Calculated properties

When trigonal TlCaO6Cl (space group P312) is calculated with r2SCAN+D3(BJ)-ATM, the lowest optical phonon at the zone centre (negative if imaginary) is -55.51 cm⁻¹, the mean electronic relative permittivity is 4.046 and the long-wavelength refractive index (mean over directions) is 2.011. When PdAuIn2 (space group P4/mmm) (at 10 GPa) is calculated with hybrid DFT (HSE06), the volume is 17.3 Å³/atom.